Calculated properties

[r²SCAN] VCrB [Pnma]: enthalpy of formation = -0.49 eV per atom
[r²SCAN] NaBaBS3 [C2/m]: conduction-band density-of-states effective mass = 1.5 m_e, CB effective density of states at room temperature = 4.4e+19 cm⁻³, E_CB2 − E_CB1 = 0.43 eV, mh = 1.2 m_e, mdh* = 2.8 m_e, effective density of states for holes at room temperature = 1.2e+20 cm⁻³
[r2SCAN+rVV10 shifted to the HSE06 gap] MgHg2Te3 [Cc]: refractive index at 589 nm for light polarized at 12° to a = 3.39, refractive index n along [010] at λ = 589 nm = 3.41, index of refraction at 589 nm for light polarized 31° from the c-axis = 3.50
[r2SCAN+rVV10] Rb2ZrI4Br2 [I4/mmm]: zz component of the Rb electric-field-gradient tensor in its principal axis system = -0.28 ×10²¹ V/m², asymmetry parameter η of the Rb EFG tensor = 0.00, size of the Rb NMR quadrupolar coupling CQ = 0.912 MHz, highest Rb NQR frequency = 0.456 MHz, zz component of the Zr electric-field-gradient tensor in its principal axis system = -6.36 ×10²¹ V/m², asymmetry parameter η of the Zr EFG tensor = 0.00
[r²SCAN] MAX-phase Zr2GaC: zz component of the Zr electric-field-gradient tensor in its principal axis system = 2.96 ×10²¹ V/m², asymmetry parameter η of the Zr EFG tensor = 0.00, size of the Zr NMR quadrupolar coupling CQ = 12.6 MHz, highest Zr NQR frequency = 3.78 MHz, zz component of the Ga electric-field-gradient tensor in its principal axis system = -17.4 ×10²¹ V/m², asymmetry parameter η of the Ga EFG tensor = 0.00
[r²SCAN] VFe2Co [P4/mmm]: ε″ (interband, 3 eV) = 27, ε″ (interband, 5 eV) = 6.7
[r²SCAN] YbNiIn4 [Cmcm]: elastic tensor component C44 = 32.2 GPa, elastic tensor component C55 = 47.9 GPa, elastic tensor component C66 = 31.7 GPa
[r²SCAN] Sc3IrC4 [Immm]: compression modulus = 201 GPa
[r²SCAN] Tl3Al7S12 [P2_1]: elastic tensor component C46 = 0.1 GPa
[r²SCAN] SrAl [Cmcm]: reflectance (λ = 450 nm) = 41 %, reflectance (λ = 550 nm) = 44 %, reflectance (λ = 633 nm) = 48 %, reflectance (λ = 650 nm) = 48 %
[r2SCAN+rVV10] Cm2SiCl2 [P-3m1]: enthalpy of formation = -1.68 eV per atom
[r²SCAN] Pd3Ag4 [Immm]: shear modulus of elasticity = 42.2 GPa, E-modulus = 115 GPa, Poisson's ratio σ = 0.36, theoretical density = 11 g cm⁻³, K = 135 GPa, universal anisotropy index A^U = 1.6